At the r2SCAN level, an O atom (bonded to 1 In and 3 Zn; 2.72 Å from the defect) at interstitial H (charge -1; as H on metal; nearest metals Zn at 1.6 Å, Zn at 1.9 Å, Zn at 2.1 Å, Zn at 2.3 Å and Zn at 3.0 Å) in amorphous In-Ga-Zn oxide (In:Ga:Zn = 2:1:3) (remark: not checked against measurements; a learned potential made the glass; usually not the lowest form at this charge; without the cell's charged background, about 0.2 eV higher per unit of positive charge; with the core hole its sign may differ) shows an initial-state O 1s binding-energy shift (relative to its element's mean in the defect-free film) of -0.67 eV and an initial-state O 1s binding-energy shift (relative to the same atom without the defect) of 0.05 eV. According to rev-vdW-DF2//r²SCAN+rVV10, the reaction Zr(HCOO)* + 3 F* → Zr vacancy + ZrF3(HCOO)(g) at a top Zr atom (originally bonded to 6 F) on β-ZrF$_{4}$ (100) surface (surface unit cell of 1.54 nm²) (remark: not checked against measurements) has a desorption energy of the etch product of 3.18 eV. According to B2GP-PLYP-D3(BJ)//ωB97X-D3(BJ), the reaction CHCl$_{2}$Br(g) → CHClBr(g) + Cl(g) (remark: not checked against measurements) has a bond dissociation energy at 0 K of 3.08 eV. At the CCSD(T)//ωB97X-D3(BJ) level, the gas-phase DEA reaction CHBrI$_{2}$ + e⁻ → CHBrI + I⁻ (remark: not checked against measurements) shows a thermochemical threshold energy at 0 K of -1.05 eV.